Calculated properties

formula & system & functional & total gold spin population [electrons] & total carbon spin population [electrons] & total silicon spin population [electrons] \\
\hline
4H-SiC & $\mathrm{Au_{i}}$, 4H stacking, Q = +2 e, electron spin 1/2, symmetry ≈ Cs & HSE06 & 0.17 & 0.74 & 0.09 \\